Computed values

Pt₅CdAs (platinum cadmium arsenide) in P4/mmm by DFT-r2SCAN => shear elastic modulus 64 GPa, elastic modulus 173 GPa
intermetallic ZrOs₂ in P6₃/mmc by DFT-PBE => shear elastic modulus 93.4 GPa, elastic modulus 251 GPa
BiIrTe (bismuth iridium telluride) in P2₁3 by DFT-r2SCAN => shear elastic modulus 75 GPa, elastic modulus 185 GPa
YMn2GeSi in I4mm by DFT-r2SCAN => shear elastic modulus 60 GPa, elastic modulus 148 GPa
ReMnB (rhenium manganese boride) in Pnma, non-spin-polarized by DFT-PBE => shear elastic modulus 169 GPa, elastic modulus 435 GPa
SrPt3Al4 in P4/mmm, no spin by DFT-r2SCAN => shear elastic modulus 37 GPa, elastic modulus 100 GPa
CaAl₂Si₂ (calcium aluminum silicide) in P-3m1 by DFT-r2SCAN => shear elastic modulus 47 GPa, elastic modulus 115 GPa
epsilon-Hf₃N₂ by DFT-r2SCAN => shear elastic modulus 151.5 GPa, elastic modulus 371 GPa
CsCl-type LaZn in Pm-3m by DFT-r2SCAN => shear elastic modulus 27 GPa, elastic modulus 69 GPa
Pr₂Fe₃Co₆Si₉ (praseodymium iron cobalt silicide) in I4/mmm by DFT-r2SCAN => shear elastic modulus 109 GPa, elastic modulus 271 GPa
B1 holmium monotelluride by DFT-r2SCAN => shear elastic modulus 25 GPa, elastic modulus 67 GPa
sodium fluoborate in I-4 by DFT-PBE => shear elastic modulus 0.9 GPa, elastic modulus 2 GPa